DFT results

Formula	Symmetry	System	Method	Shortest V–Se separation, defect charge +1 [Å]	Magnitude of the V displacement from its lattice site for defect charge +1 [Å]	Shortest V–Se separation, defect charge 0 [Å]	Magnitude of the V displacement from its lattice site for defect charge 0 [Å]
MgZn3Se4	P-43m	vanadium (V, which isn't a vacancy) on Mg's site, an ordered alloy	DD-RSH-CAM	2.45	0.01	2.55	0.15